Computed values

1. TaFeRhZn [F-43m], (110) surface, 10.6 Å film: r2SCAN net spin moment 0.27 μ_B/atom